Calculated properties

We ran HSE06 on B on Si's site next to Zn on Si's site in diamond cubic Si [Fd-3m] (in its lowest form at each charge) (remark: the spin is unsure; it may have changed its form) and found that its change in formation energy at -2% biaxial strain in the (001) plane in the most favourable orientation (charge 0) is -295 meV.

We ran HSE06 on the (C_i–C_i) defect complex in diamond (C) (most stable geometry for each charge state) (remark: a charge isn't stable at this strain) and found that its change in formation energy at -2% biaxial strain in the (001) plane in the most favourable orientation (charge +1, Fermi level at the valence band top) is 1833 meV and its change in formation energy at +2% biaxial strain in the (001) plane in the most favourable orientation (charge +1, Fermi level at the valence band top) is -1730 meV.